Computed values

We ran HSE06 on Ru3Pt2Ag(010) surface (Cm) (4.1 Å film) and found that its density of states within about 0.2 eV of the Fermi energy is 0.732 states/eV per atom.